* gaseous Au(PH3), name: (phosphine)gold: ωB97M-V//ωB97X-D3(BJ) contribution of gold 6s atomic orbitals to the molecular orbital that loses an electron on vertical ionization 68 %, contribution of phosphorus 3p atomic orbitals to the molecular orbital that loses an electron on vertical ionization 12 %, contribution of phosphorus 3s atomic orbitals to the molecular orbital that loses an electron on vertical ionization 9 %, fraction of the vertically ionized orbital outside the occupied free-atom shells 7 %, √⟨r²⟩ of the orbital emptied upon vertical ionization 2.0 angstrom
* gaseous Au(PF3), name: (trifluorophosphine)gold: ωB97M-V//ωB97X-D3(BJ) contribution of gold 6s atomic orbitals to the molecular orbital that loses an electron on vertical ionization 64 %, contribution of phosphorus 3s atomic orbitals to the molecular orbital that loses an electron on vertical ionization 16 %, fraction of the vertically ionized orbital outside the occupied free-atom shells 10 %, √⟨r²⟩ of the orbital emptied upon vertical ionization 1.9 angstrom